DFT results

* Al self-interstitial migration along the CsCl-type IrAl Σ3[1-10](111) STGB: DFT-PBEsol (remark: not checked against measurements; the defect's lowest form includes an antisite, and might come apart) point-defect segregation energy from bulk IrAl (negative if exothermic) -8.06 eV